The (101) surface plane of Ge (space group P43212, no. 96) (Ge termination above 2 Ge, from the bulk band edges) was studied in r2SCAN meta-GGA, where its electron affinity equals 4.67 eV. Measurements on Ge (cubic, Fd-3m) find an electron affinity of 4 eV.
Within r2SCAN+rVV10, the (0001) surface plane of MoS2 (space group P63/mmc, no. 194) (S termination above Mo, from the bulk band edges) is found to have an electron affinity of 4.40 eV. Measurements on MoS2 (P63/mmc) find an electron affinity of 4 eV.